DFT results

[PBE0@PBE] Rb₄SnS₄ in No. 215: computed band gap = 3.89 eV
[r²SCAN] Mn3Ga in P-6m2 (remark: doubtful): computed band gap = 0.00 eV; vs experiment: Mn3Ga (tetragonal DO22, I4/mmm): band gap 0 eV (a metal, no gap)
[LDA] A-type Lu₂O₃(10-11) slab in No. 164, 8.1 Å thick film: computed band gap = 3.34 eV; vs experiment: bulk Lu2O3 (cubic, Ia-3): band gap 5.8 eV
[PBE0@PBE] Al₄PAs₃ in No. 8: computed band gap = 3.04 eV
[PBE+D3(BJ)] MoReS2Se2 in Cm, sheet, 2 layers: computed band gap = 0.00 eV
[HSE06@PBE] Sb₂AsClBr₂ in No. 31, two-dimensional structure, number of layers: 2 (remark: doubtful: the cells may differ in a second way, such as a distortion that only some of them made, so their differences needn't come from the stated change): computed band gap = 1.57 eV
[RPBE] 3R-CuInO₂(10-10) slab, 3.9 Å thick film: computed band gap = 0.00 eV
[HSE06@PBE] ZrHf₃O₈(100) slab in No. 65, 10.3 Å thick film: computed band gap = 4.59 eV